Simulation summary

| Compound | Space group | Theory | Result |
|---|---|---|---|
| LiRh<sub>2</sub>Ga intermetallic | Fm-3m, No. 225 | GAM | lowest optical-branch frequency at the BZ center (negative for an imaginary mode) 183.4 cm-1 |
| Cs<sub>2</sub>LiScCl<sub>6</sub> (cesium lithium scandium chloride) | P-3m1, No. 164 | r2SCAN-L | m<sub>h</sub>* (harmonic average over directions) 2.065 m_0 |